Calculated properties

## Fe2Co5Ni2Pd3 (space group C2/m)
DFT (r2SCAN) results
remark: doubtful: it includes the strain energy of another functional's geometry
energy of mixing from Fe2Co5Ni5 and Fe2Co5Pd5 in the C2/m structure: 8.191 meV/atom